Formula  Symmetry  Case  Method  Result
PbSnS2  P21/c  sheet, 3 layers  GW (G0W0@r2SCAN)  calculated E$_g$^dir 1.898 eV
InBiO4  Cmmm  -  HISS  calculated E$_g$^dir 1.654 eV; m$_h$* (harmonic average over directions) 1.502 m_0
monoclinic InAl$_2$P$_2$As  Cm, No. 8  (010) slab, 10.0 Å thick layer  LDA  calculated E$_g$^dir 1.311 eV
monoclinic CsZnAs  C2/m, No. 12  -  LDA+U  calculated E$_g$^dir 0.980 eV
tetragonal PbFAt  P4/nmm, No. 129  -  rev-vdW-DF2  calculated E$_g$^dir 1.498 eV
Bi2AsS2  C2/m  -  HISS  calculated E$_g$^dir 0.963 eV
Fr2RbLuF6  Fm-3m  (110) surface, 10.2 Å film  PBEsol  calculated E$_g$^dir 4.550 eV
rhombohedral Ga$_5$PAs$_3$Sb  R3m, No. 160  (11$\bar{2}$0) slab, 6.1 Å thick layer  WC  calculated E$_g$^dir 0.374 eV
orthorhombic Hg$_2$ZnS$_3$  Cmc2$_1$, No. 36  (100) slab, 12.1 Å thick layer  PBEsol  calculated E$_g$^dir 1.043 eV
orthorhombic NaCa$_3$Bi$_2$H  Immm, No. 71  -  HISS+SOC  calculated E$_g$^dir 1.673 eV
Ga2Al2NP3  P3m1  (11-20) surface, 3.7 Å film  HSE06  calculated E$_g$^dir 3.300 eV
K2HgTe2  C2/m  (010) surface, 3.5 Å film  HSE06  calculated E$_g$^dir 2.609 eV
orthorhombic InGaNAs  Pmc2$_1$, No. 26  (110) slab, 13.2 Å thick layer  HISS+SOC  calculated E$_g$^dir 1.517 eV
rhombohedral Na$_2$Li$_2$CaBi$_2$  R$\bar{3}$m, No. 166  (11$\bar{2}$0) slab, 12.3 Å thick layer  r²SCAN  calculated E$_g$^dir 0.911 eV
aragonite calcium carbonate  -  (001) slab, 7.9 Å thick layer  MS-PBEl  calculated E$_g$^dir 4.360 eV
monoclinic InGa$_2$TeSe$_2$  Cm, No. 8  2D slab, 1L  rVV10  calculated E$_g$^dir 0.992 eV